Calculated properties

Q: What does r²SCAN+rVV10 give for Lu1 Nb1 O2 Se2 (space group P-4m2) (remark: doubtful)?
A: The electronic DOS in a window of about ±0.2 eV centered on the Fermi energy is 0.268 states/eV per atom.

Q: What does DFT (PBE) give for Hf2 N5 Ti2 V1 (space group R3m)?
A: The electronic DOS in a window of about ±0.2 eV centered on the Fermi energy is 0.464 states/eV per atom.

Task: estimate the DFT (PBEsol) result for Bi1 In1 Ni2 (space group Immm) (on the lattice of Ni2InSb).
Answer: electronic DOS in a window of about ±0.2 eV centered on the Fermi energy 0.572 states/eV per atom and average v_F 5.314 10⁵ m/s

Task: estimate the SCAN result for Cd1 Co1 O2 (space group P4/mmm) (remark: not the ground state).
Answer: electronic DOS in a window of about ±0.2 eV centered on the Fermi energy 0.098 states/eV per atom, spin polarisation of the electronic states near the Fermi level -78.15 % and largest single-site spin moment (m_max) 2.709 μ_B